Computed values

| formula | system | theory | lowest Wiberg bond order from Ge to the ligand's phenolic O | highest Wiberg bond order from Ge to the ligand's phenolic O | Wiberg bond order from Ge to hydroxide |
|---|---|---|---|---|---|
| [Ge(C$_6$H$_4$O$_2$)$_2$(OH)$_2$]²⁻ dissolved in water | octahedral, singlet, ligand bound by 4 phenolic O; ligand, in any protonation state: catecholate | ωB97M-V/SMD//B3LYP-D4 with no outer waters | 0.48 | 0.50 | 0.61 |